{"compound": "bare Au(111)", "system": "O atom (in ClMoO2; bonded to Mo; one of 2 alike) of the adsorbed product of the step MoO2Cl2 → MoO2Cl* + Cl*, coverage 0.86 per nm²", "method": "PBEsol ΔSCF on r²SCAN+rVV10 geometries", "remark": "not checked against measurements; the real surface's full reconstruction is left out; the product may have lower forms", "ΔBE(O 1s) vs. O bonded to Mo in MoO₂Cl₂(g) (adsorbate-free surface work function Φ added) [eV]": -3.28}